{"compound": "anatase TiO2", "system": "(001) film at +3% biaxial strain, space group P41212, the ideal anatase cell's axes a ≤ b", "method": "DFT-PBEsol", "remark": "the same calculation in r2SCAN+rVV10 missed its lab check; r2SCAN+rVV10 missed a lab check of how strain shifts anatase's soft mode", "soft-mode frequency along a [cm-1]": 181, "soft-mode frequency along b [cm-1]": 181, "soft-mode frequency along c [cm-1]": 92, "soft-mode share of the ionic permittivity along a": 0.89, "soft-mode share of the ionic permittivity along b": 0.89, "soft-mode share of the ionic permittivity along c": 0.56}
{"compound": "HF adsorbed on Si(111), with one F on each top Si atom", "system": "coverage 0.87 per nm², intact", "method": "RPA@PBEsol//r2SCAN+rVV10", "remark": "not checked against measurements; an idealized termination", "adsorption energy (negative if bound) [eV]": -0.01}
{"compound": "an O vacancy holding two H in amorphous In-Ga-Zn oxide (In:Ga:Zn = 1:1:4)", "system": "mean over sites", "method": "HSE06 (relaxed in HSE06)", "remark": "a learned potential made the glass; not checked against measurements", "lowest single-hop barrier (charge 0, from two H on metals to one H on metal and a hydroxyl) [eV]": 1.58, "lowest single-hop barrier (charge 0, H moves among the metals) [eV]": 0.76}
{"compound": "peracetic acid oxidation of the Ge-H bond of the germanium model cluster Ge(GeH3)2F-H in water", "system": "3 further explicit waters, etchant at 1 mol/L, an alternative to the lowest path found, one-step oxidation", "method": "LC-ωPBE-D3(BJ)/SMD//B3LYP-D4", "remark": "this method missed its lab check; ωB97M-V's barriers for Ge and SiGe are far above those from measured etch rates", "Gibbs energy barrier at 25 °C (largest rise from the reactants or any minimum reached first) [kJ/mol]": 149.7}
{"compound": "gas-phase reaction Y(dmamp)3 → Y(dmamp)2 + dmamp", "system": "dmamp: 1-dimethylamino-2-methyl-2-propoxo", "method": "a collision-limit estimate on r2SCAN-D4//PBE0-D3(BJ)", "remark": "not checked against measurements; the functionals disagree widely", "log10 of an upper bound on the high-pressure rate constant in s⁻¹ (200 °C)": -31.7, "log10 of an upper bound on the high-pressure rate constant in s⁻¹ (300 °C)": -22.3, "log10 of an upper bound on the high-pressure rate constant in s⁻¹ (400 °C)": -15.8}
{"compound": "3C-SiC", "space_group": "F-43m", "system": "S on C's site, charge +2, no free-carrier scattering, 1e20 defects/cm³", "method": "r2SCAN + T-matrix and Boltzmann transport", "remark": "this method missed its lab check on dopants that give free carriers; the defect's scattering is probably a little low", "mean phonon-defect scattering rate (2 THz) [ns⁻¹]": 0.061, "mean phonon-defect scattering rate (3 THz) [ns⁻¹]": 0.36, "mean phonon-defect scattering rate (4 THz) [ns⁻¹]": 1.5, "mean phonon-defect scattering rate (6 THz) [ns⁻¹]": 21, "mean phonon-defect scattering rate (8 THz) [ns⁻¹]": 140, "mean phonon-defect scattering rate (12 THz) [ns⁻¹]": 61}
{"compound": "aqueous half-reaction [SeO2(OH)2] + 2 e⁻ ⇌ [SeO3]²⁻ + H2O", "method": "r2SCAN-D4/SMD//B3LYP-D4 with 12 explicit outer waters", "remark": "the method's mean absolute error on like measurements is 0.30 V; a structure keeps a stray imaginary mode; a species often fell apart among outer waters", "standard reduction potential vs SHE [V]": 0.70}
{"compound": "wurtzite CdS", "space_group": "P63mc", "system": "interstitial O, in the growth that favours it most, with chemical potentials relative to the elements of -1.98 eV for O", "method": "r2SCAN+rVV10 with HSE06 band edges", "remark": "a lower state may be missing; not checked against measurements", "formation energy with Fermi level at valence band top (charge +1) [eV]": 1.49, "formation energy with Fermi level at valence band top (charge 0) [eV]": 2.05, "formation energy with Fermi level at valence band top (charge -1) [eV]": 4.75, "formation energy with Fermi level at valence band top (charge -2) [eV]": 6.27, "formation energy with Fermi level in mid gap [eV]": 2.05}
{"compound": "a-SiO2 (4.1 OH/nm²)", "system": "HfCl4 adsorbed on a full inhibitor layer of trimethoxy(propyl)silane (bound by Si(nPr)(OMe)3 + H* → SiC5H13O2* + CH4O; 2.8 per nm²), less one molecule per cell,, 1.45 nm² cell", "method": "r2SCAN+rVV10", "remark": "one patch of a glass that a learned potential made; the slab has a lower form", "shortest distance from the molecule's Hf to the surface's O [Å]": 2.23, "height of the precursor's Hf above the undisturbed layer's top heavy atom [Å]": -2.6, "net Bader charge of the adsorbed molecule [e]": -0.07}
{"compound": "Mg in place of Al paired with O in place of N at the 180° domain wall on (11-20) in wurtzite AlN", "system": "the armchair inversion boundary, charge 0, defect at (0.333, 0.667, 0) and (0.333, 0.667, -0.5) of the non-polar parent's cell, one defect per 107 Å² of wall", "method": "LDA on r2SCAN+rVV10 geometries", "remark": "not checked against measurements", "binding energy to the wall (positive if they attract) [eV]": 0.082, "size of its energy difference between the two domains [eV]": 0.492}
{"compound": "single gas-phase pair of neutral Mg and Ir atoms", "system": "lowest electronic state found, relative to the separate atoms", "method": "scalar-relativistic ωB97M-V", "remark": "not checked against measurements", "interaction energy (0.6 Å apart) [eV]": 744.3, "interaction energy (0.7 Å apart) [eV]": 438.8, "interaction energy (0.8 Å apart) [eV]": 270.7}
{"compound": "porous OSG (SiCOH) with CH3/Si = 2/3 (Si27C18O45H54 cell)", "system": "reaction Si-O + NH3 → Si-NH2 + H-O of one molecule with one Si-O bond, at one 1.64 Å bond picked for a low transition state, with the attacked Si bonded to 3 O and 1 C, and the leaving O to 2 Si at an angle of 131° to the bond", "method": "transition-state theory on r2SCAN+rVV10", "remark": "not checked against measurements; the glass is a bond-switching model; may be several orders of magnitude too high; no tunnelling or back reaction", "log10 of the rate constant in s⁻¹ (once the molecule is beside the bond, 25 °C)": -11.3, "log10 of the rate per bond in s⁻¹ (in equilibrium with the gas at 1 bar, 25 °C)": -12.8}